First-principles data

## amorphous oxide of In and Ga in the atomic ratio 1:2, O atom (bonded to 3 Ga; 3.38 Å from the defect) at an O vacancy holding one H (charge +1; as H on metal; the missing O was bonded to 1 In and 3 Ga; nearest metals Ga at 2.1 Å, Ga at 2.1 Å, In at 2.2 Å, Ga at 2.4 Å and Ga at 3.2 Å)
r2SCAN results
remark: not checked against measurements; a learned potential made the glass; without the cell's charged background, about 0.2 eV higher per unit of positive charge; with the core hole its sign may differ
initial-state O 1s binding-energy shift (relative to its element's mean in the defect-free film): 0.45 eV
initial-state O 1s binding-energy shift (relative to the same atom without the defect): -0.17 eV

## a-In–Ga–Zn–O with cation ratio In:Ga:Zn = 1:3:2, O atom (neighbours Ga at 1.85 Å (which has 4 O), Zn at 1.99 Å (4 O), In at 2.10 Å (5 O); 2.66 Å from the defect) at an O vacancy (charge 0; the missing O was bonded to 1 In, 1 Ga and 2 Zn; nearest metals Ga at 1.5 Å, Zn at 1.5 Å, Zn at 2.3 Å, In at 2.7 Å and Ga at 3.4 Å)
r2SCAN results
remark: not checked against measurements; a learned potential made the glass; with the core hole its sign may differ
initial-state O 1s binding-energy shift (relative to its element's mean in the defect-free film): -0.02 eV
initial-state O 1s binding-energy shift (relative to the same atom without the defect): 0.42 eV

## InGaZnO$_4$ (amorphous, quench rate = 3 K/ps), O atom (neighbours Ga at 1.83 Å (which has 4 O), Zn at 2.01 Å (4 O), Zn at 2.05 Å (5 O), Zn at 2.30 Å (5 O)), quenched sample no. 8, free of defects
r2SCAN results
remark: not checked against measurements; a learned potential made the glass
initial-state O 1s binding-energy shift (relative to its element's mean in the defect-free film): -0.27 eV

## amorphous oxide of In and Zn in the atomic ratio 1:2, O atom (bonded to 2 In and 2 Zn; 3.27 Å from the defect) at interstitial H (charge +1; as a hydroxyl; nearest metals Zn at 2.3 Å, In at 2.6 Å, In at 2.8 Å, In at 2.9 Å and Zn at 3.2 Å)
r2SCAN results
remark: not checked against measurements; a learned potential made the glass; without the cell's charged background, about 0.2 eV higher per unit of positive charge; with the core hole its sign may differ
initial-state O 1s binding-energy shift (relative to its element's mean in the defect-free film): 0.13 eV
initial-state O 1s binding-energy shift (relative to the same atom without the defect): 0.00 eV

## amorphous Ga2O3, O atom (bonded to 3 Ga; 3.22 Å from the defect) at an O vacancy holding two H (charge +2; as one H on metal and a hydroxyl; the missing O was bonded to 3 Ga; nearest metals Ga at 1.8 Å, Ga at 1.9 Å, Ga at 2.2 Å, Ga at 2.8 Å and Ga at 2.9 Å)
r2SCAN results
remark: not checked against measurements; a learned potential made the glass; without the cell's charged background, about 0.2 eV higher per unit of positive charge; with the core hole its sign may differ
initial-state O 1s binding-energy shift (relative to its element's mean in the defect-free film): 0.00 eV
initial-state O 1s binding-energy shift (relative to the same atom without the defect): 0.09 eV

## a-In–Ga–Zn–O with cation ratio In:Ga:Zn = 5:1:6, O atom (bonded to 2 In and 2 Zn; 2.92 Å from the defect) at interstitial H (charge -1; as H on metal; nearest metals In at 1.9 Å, In at 2.0 Å, In at 2.2 Å, Zn at 2.9 Å and In at 3.5 Å)
r2SCAN results
remark: not checked against measurements; a learned potential made the glass; usually not the lowest form at this charge; includes a lasting rearrangement of the glass; without the cell's charged background, about 0.2 eV higher per unit of positive charge; with the core hole its sign may differ
initial-state O 1s binding-energy shift (relative to its element's mean in the defect-free film): -0.17 eV
initial-state O 1s binding-energy shift (relative to the same atom without the defect): -0.18 eV

## a-In–Ga–Zn–O with cation ratio In:Ga:Zn = 4:1:1, O atom (bonded to 4 In; 2.80 Å from the defect) at an O vacancy holding two H (charge +2; as one H on metal and a hydroxyl; the missing O was bonded to 4 In; nearest metals In at 2.1 Å, In at 2.2 Å, In at 2.3 Å, In at 2.7 Å and In at 3.6 Å)
r2SCAN results
remark: not checked against measurements; a learned potential made the glass; includes a lasting rearrangement of the glass; without the cell's charged background, about 0.2 eV higher per unit of positive charge; with the core hole its sign may differ
initial-state O 1s binding-energy shift (relative to its element's mean in the defect-free film): -0.32 eV
initial-state O 1s binding-energy shift (relative to the same atom without the defect): 0.15 eV

## amorphous In-Ga-Zn oxide (In:Ga:Zn = 3:1:2), O atom (bonded to 1 In, 1 Ga and 2 Zn; 2.72 Å from the defect) at an O vacancy holding one H (charge +1; as H on metal; the missing O was bonded to 2 In, 1 Ga and 1 Zn; nearest metals Zn at 2.0 Å, In at 2.1 Å, Ga at 2.3 Å, In at 2.5 Å and Zn at 3.2 Å)
r2SCAN results
remark: not checked against measurements; a learned potential made the glass; without the cell's charged background, about 0.2 eV higher per unit of positive charge; with the core hole its sign may differ
initial-state O 1s binding-energy shift (relative to its element's mean in the defect-free film): 0.27 eV
initial-state O 1s binding-energy shift (relative to the same atom without the defect): 0.04 eV

## amorphous oxide of In and Zn in the atomic ratio 2:1, O atom (bonded to 2 In and 2 Zn; to 2 In and 1 Zn without the defect; 3.91 Å from the defect) at interstitial H (charge +1; as a hydroxyl; nearest metals Zn at 2.4 Å, In at 2.7 Å, In at 2.7 Å, Zn at 2.8 Å and In at 2.9 Å)
r2SCAN results
remark: not checked against measurements; a learned potential made the glass; includes a lasting rearrangement of the glass; without the cell's charged background, about 0.2 eV higher per unit of positive charge; with the core hole its sign may differ
initial-state O 1s binding-energy shift (relative to its element's mean in the defect-free film): -0.17 eV
initial-state O 1s binding-energy shift (relative to the same atom without the defect): 0.28 eV

## amorphous In-Ga-Zn oxide (In:Ga:Zn = 4:2:3), O atom (bonded to 3 In; to 3 In and 1 Zn without the defect; 2.57 Å from the defect) at an O vacancy (charge +2; the missing O was bonded to 1 In, 1 Ga and 2 Zn; nearest metals Zn at 2.1 Å, In at 2.5 Å, Ga at 2.6 Å, Zn at 2.7 Å and Zn at 3.5 Å)
r2SCAN results
remark: not checked against measurements; a learned potential made the glass; includes a lasting rearrangement of the glass; without the cell's charged background, about 0.2 eV higher per unit of positive charge; with the core hole its sign may differ
initial-state O 1s binding-energy shift (relative to its element's mean in the defect-free film): 0.09 eV
initial-state O 1s binding-energy shift (relative to the same atom without the defect): 0.06 eV

## amorphous In-Ga-Zn oxide (In:Ga:Zn = 1:1:2), O atom (neighbours Ga at 1.80 Å (which has 4 O), Zn at 1.96 Å (4 O), Zn at 1.96 Å (4 O)), defect-free, quenched sample 2
r2SCAN results
remark: not checked against measurements; a learned potential made the glass
initial-state O 1s binding-energy shift (relative to its element's mean in the defect-free film): -0.12 eV

## amorphous In-Ga-Zn oxide (In:Ga:Zn = 1:4:1), O atom (bonded to 3 Ga; 3.47 Å from the defect) at an O vacancy holding one H (charge +1; as H on metal; the missing O was bonded to 1 In and 2 Ga; nearest metals Ga at 1.9 Å, In at 2.5 Å, Ga at 2.9 Å, Ga at 2.9 Å and Ga at 3.3 Å)
r2SCAN results
remark: not checked against measurements; a learned potential made the glass; without the cell's charged background, about 0.2 eV higher per unit of positive charge; with the core hole its sign may differ
initial-state O 1s binding-energy shift (relative to its element's mean in the defect-free film): -0.18 eV
initial-state O 1s binding-energy shift (relative to the same atom without the defect): 0.17 eV

## a-In–Ga–Zn–O with cation ratio In:Ga:Zn = 1:1:4, O atom (bonded to 1 In, 1 Ga and 1 Zn; 3.44 Å from the defect) at an O vacancy holding one H (charge +1; as H on metal; the missing O was bonded to 1 Ga and 3 Zn; nearest metals Ga at 1.7 Å, Zn at 1.9 Å, Zn at 2.5 Å, Zn at 2.6 Å and Zn at 3.2 Å)
r2SCAN results
remark: not checked against measurements; a learned potential made the glass; includes a lasting rearrangement of the glass; without the cell's charged background, about 0.2 eV higher per unit of positive charge; with the core hole its sign may differ
initial-state O 1s binding-energy shift (relative to its element's mean in the defect-free film): -0.55 eV
initial-state O 1s binding-energy shift (relative to the same atom without the defect): -0.17 eV

## amorphous oxide of In and Zn in the atomic ratio 1:1, O atom (bonded to 2 In and 1 Zn; 2.98 Å from the defect) at an O vacancy holding one H (charge +1; as H on metal; the missing O was bonded to 2 In and 1 Zn; nearest metals In at 2.0 Å, Zn at 2.1 Å, In at 2.2 Å, In at 3.1 Å and Zn at 3.7 Å)
r2SCAN results
remark: not checked against measurements; a learned potential made the glass; without the cell's charged background, about 0.2 eV higher per unit of positive charge; with the core hole its sign may differ
initial-state O 1s binding-energy shift (relative to its element's mean in the defect-free film): -0.05 eV
initial-state O 1s binding-energy shift (relative to the same atom without the defect): 0.12 eV

## amorphous In-Ga oxide (In:Ga = 3:1), O atom (bonded to 2 In and 1 Ga; 1.65 Å from the defect) at interstitial H (charge -1; as a hydroxyl; nearest metals In at 2.6 Å, In at 2.6 Å, In at 2.7 Å, Ga at 2.8 Å and Ga at 2.9 Å)
r2SCAN results
remark: not checked against measurements; a learned potential made the glass; it may ionize in a larger cell; metals trap two of the electrons, and in HSE06 such forms are almost never as stable as charge +1; without the cell's charged background, about 0.2 eV higher per unit of positive charge; with the core hole its sign may differ
initial-state O 1s binding-energy shift (relative to its element's mean in the defect-free film): 0.17 eV
initial-state O 1s binding-energy shift (relative to the same atom without the defect): 0.49 eV

## amorphous In-Ga-Zn oxide (In:Ga:Zn = 2:1:1), O atom (bonded to 2 In and 1 Ga; 2.60 Å from the defect) at an O vacancy holding one H (charge -1; as H on metal; the missing O was bonded to 1 In, 1 Ga and 2 Zn; nearest metals In at 1.8 Å, Zn at 2.0 Å, Zn at 2.3 Å, Ga at 2.7 Å and Ga at 3.5 Å)
r2SCAN results
remark: not checked against measurements; a learned potential made the glass; it may ionize in a larger cell; metals trap two of the electrons, and in HSE06 such forms are almost never as stable as charge +1; without the cell's charged background, about 0.2 eV higher per unit of positive charge; with the core hole its sign may differ
initial-state O 1s binding-energy shift (relative to its element's mean in the defect-free film): -0.54 eV
initial-state O 1s binding-energy shift (relative to the same atom without the defect): -0.05 eV

## a-In–Ga–Zn–O with cation ratio In:Ga:Zn = 2:1:2, O atom (bonded to 2 In, 1 Ga and 1 Zn; 3.96 Å from the defect) at interstitial H (charge +1; as a hydroxyl; nearest metals Ga at 2.3 Å, Zn at 2.4 Å, Ga at 2.5 Å, Ga at 2.9 Å and In at 3.3 Å)
r2SCAN results
remark: not checked against measurements; a learned potential made the glass; includes a lasting rearrangement of the glass; without the cell's charged background, about 0.2 eV higher per unit of positive charge; with the core hole its sign may differ
initial-state O 1s binding-energy shift (relative to its element's mean in the defect-free film): -0.18 eV
initial-state O 1s binding-energy shift (relative to the same atom without the defect): 0.01 eV

## a-In–Ga–Zn–O with cation ratio In:Ga:Zn = 3:1:1, O atom (bonded to 3 In and 1 Zn; 3.63 Å from the defect) at interstitial H (charge -1; as a hydroxyl; nearest metals In at 2.5 Å, Zn at 2.7 Å, In at 2.7 Å, In at 2.8 Å and Zn at 3.1 Å)
r2SCAN results
remark: not checked against measurements; a learned potential made the glass; it may ionize in a larger cell; metals trap two of the electrons, and in HSE06 such forms are almost never as stable as charge +1; without the cell's charged background, about 0.2 eV higher per unit of positive charge; with the core hole its sign may differ
initial-state O 1s binding-energy shift (relative to its element's mean in the defect-free film): -0.31 eV
initial-state O 1s binding-energy shift (relative to the same atom without the defect): 0.02 eV

## In$_2$O$_3$ in the amorphous state, O atom (bonded to 3 In; 2.58 Å from the defect) at interstitial H (charge -1; as H on metal; nearest metals In at 2.0 Å, In at 2.0 Å, In at 2.6 Å, In at 2.8 Å and In at 3.4 Å)
r2SCAN results
remark: not checked against measurements; a learned potential made the glass; usually not the lowest form at this charge; without the cell's charged background, about 0.2 eV higher per unit of positive charge; with the core hole its sign may differ
initial-state O 1s binding-energy shift (relative to its element's mean in the defect-free film): 0.14 eV
initial-state O 1s binding-energy shift (relative to the same atom without the defect): -0.09 eV

## Al$_2$O$_3$ (amorphous) between the (110) faces of two molybdenum electrodes, model's only O atom bonded to two Al and two Mo in the amorphous Al2O3 in a stack
PBEsol on r2SCAN geometries results
remark: atoms' shifts narrowly missed their lab check; one small model of the interface; the stack has a lower, rebuilt form; the shift's zero is unsure by a few tenths of an eV
initial-state O 1s binding-energy shift (relative to the mean line 3 to 5.5 Å from the metal in the amorphous Al2O3): 0.70 eV

## a-In–Ga–Zn–O with cation ratio In:Ga:Zn = 2:2:1, O atom (bonded to 2 In and 2 Zn; 2.77 Å from the defect) at interstitial H (charge +1; as a hydroxyl; nearest metals Zn at 2.5 Å, Zn at 2.7 Å, Ga at 2.8 Å, In at 2.8 Å and In at 2.9 Å)
r2SCAN results
remark: not checked against measurements; a learned potential made the glass; without the cell's charged background, about 0.2 eV higher per unit of positive charge; with the core hole its sign may differ
initial-state O 1s binding-energy shift (relative to its element's mean in the defect-free film): -0.06 eV
initial-state O 1s binding-energy shift (relative to the same atom without the defect): 0.07 eV